formula; case; functional; remark; result
vacancy-compensated Nd-doped Pca2₁ HfO2, Nd on 6.25% of cation sites and vacancies on 1.56% of O sites; film orientation (001), biaxial strain -2%, alloy model: one Hf30Nd2O63 SQS, domain state: single, tensor axes: 1 = long axis, 3 = P direction from the fluorite reference; r2SCAN meta-GGA; not checked against measurements; "stress-form piezoelectric constant (e33) -0.82 C m⁻²; stress-form piezoelectric constant (e31) -1.02 C m⁻²; stress-form piezoelectric constant (e32) -1.54 C m⁻²; stress-form piezoelectric constant (e15) -0.08 C m⁻²; stress-form piezoelectric constant (e24) 0.74 C m⁻²"
vacancy-compensated Ca-doped wurtzite AlN (Ca on 12.5% of cation sites, vacancies on 4.17% of N sites); zero stress, single Al42Ca6N46 SQS, monodomain state; DFT (PBEsol); not checked against measurements; "stress-form piezoelectric constant (e33) 1.78 C m⁻²; stress-form piezoelectric constant (e31) -0.66 C m⁻²; stress-form piezoelectric constant (e15) -0.44 C m⁻²; e31,f -1.36 C m⁻²"
polar orthorhombic (Pca21) HfO2 with Sr on 9.38% of the cation sites and compensating vacancies on 4.69% of the O sites; stress-free, one quasi-random Hf29Sr3O61 cell, single domain, axis 1 the long one and 3 along the polarization as counted from fluorite; r2SCAN meta-GGA; "not checked against measurements; the polar phase is strongly distorted; functionals disagree widely"; stress-form piezoelectric constant (e33) -0.62 C m⁻²
Ca-Hf co-doped wurtzite GaN with 16.7% Ca and 16.7% Hf on the cation sites; zero stress, single Ga32Ca8Hf8N48 SQS, monodomain state; r2SCAN meta-GGA; not checked against measurements; "stress-form piezoelectric constant (e33) 1.29 C m⁻²; stress-form piezoelectric constant (e31) -0.56 C m⁻²; stress-form piezoelectric constant (e15) -0.27 C m⁻²; e31,f -1.19 C m⁻²"
Zn-Ge co-doped wurtzite GaN with 4.17% Zn and 4.17% Ge on the cation sites; zero stress, single Ga44Zn2Ge2N48 SQS, monodomain state; r2SCAN+rVV10; not checked against measurements; "stress-form piezoelectric constant (e33) 0.78 C m⁻²; stress-form piezoelectric constant (e31) -0.44 C m⁻²; stress-form piezoelectric constant (e15) -0.31 C m⁻²; e31,f -0.63 C m⁻²"
polar orthorhombic (Pca21) Hf0.5Zr0.5O2 with Y on 3.12% of the cation sites and Ta on 3.12% of the cation sites; stress-free, one quasi-random Hf15Zr15YTaO64 cell, single domain, axis 1 the long one and 3 along the polarization as counted from fluorite; r2SCAN+rVV10; not checked against measurements; "stress-form piezoelectric constant (e33) -1.55 C m⁻²; stress-form piezoelectric constant (e31) -1.71 C m⁻²; stress-form piezoelectric constant (e32) -1.66 C m⁻²; stress-form piezoelectric constant (e15) -0.25 C m⁻²; stress-form piezoelectric constant (e24) 0.69 C m⁻²"
polar orthorhombic (Pca21) Hf0.5Zr0.5O2; (001) film at -1% biaxial strain, one quasi-random Hf16Zr16O64 cell, single domain, axis 1 the long one and 3 along the polarization as counted from fluorite; DFT (PBEsol); not checked against measurements; "stress-form piezoelectric constant (e33) -1.14 C m⁻²; stress-form piezoelectric constant (e31) -1.15 C m⁻²; stress-form piezoelectric constant (e32) -1.57 C m⁻²; stress-form piezoelectric constant (e15) -0.13 C m⁻²; stress-form piezoelectric constant (e24) 0.80 C m⁻²"
vacancy-compensated Ba-doped Pca2₁ Hf0.5Zr0.5O2, Ba on 3.12% of cation sites and vacancies on 1.56% of O sites; film orientation (001), biaxial strain -3%, alloy model: one Zr16Hf15BaO63 SQS, domain state: single, tensor axes: 1 = long axis, 3 = P direction from the fluorite reference; DFT-LDA; "not checked against measurements; functionals disagree widely"; stress-form piezoelectric constant (e33) -0.97 C m⁻²